Simulation summary

formula; symmetry; system; method; result; expt.
orthorhombic lithium aluminum telluride (110) surface; Pna2_1; -; r²SCAN; E_surf 0.4 J m-2; -
cubic bismuth oxyfluoride; P2_13; -; r²SCAN; net magnetization 0.0 μB/atom; -
tugarinovite (molybdenum dioxide); -; -; r²SCANh; ΔE_f -2.1 eV per atom; formation enthalpy = -588.7 kJ/mol (298 K)
monoclinic Lu2ZrO5; C2/c; -; r²SCAN; "mass density 7.90 g/cm³; energy above the convex hull of competing phases 66 meV/atom; cohesive energy per atom 7.33 eV per atom"; -
orthorhombic DyV2O4; Fddd; -; r²SCAN+U; "shear modulus μ 76 GPa; modulus of elasticity 200 GPa"; -
monoclinic NiSn2Te3; Pc; -; r²SCAN+rVV10; atomic volume 27 Å3/atom; -
LiCa6Ni3O12; R-3; -; r²SCAN; "mass density 4.18 g/cm³; energy above the convex hull of competing phases 8 meV/atom; cohesive energy per atom 5.15 eV per atom"; -
tetragonal Cr2GaGe; P-4m2; -; r²SCAN; ΔE_f 0.0 eV per atom; -
monoclinic CaNiScO4; P2_1/c; -; r²SCAN+U; "mass density 4.55 g/cm³; energy above the convex hull of competing phases 40 meV/atom"; -
TlCrTe2; Fd-3m; -; r²SCAN+rVV10; incompressibility 46 GPa; -
CsCl-type barium selenide; -; compare: structure; RPBE against the same structure relaxed again; RPBE energy above the lower-energy polymorph in the attempt's report 229 meV/atom; -
tetragonal SrCuO; P4/nmm; -; r²SCAN; atomic volume 16 Å3/atom; -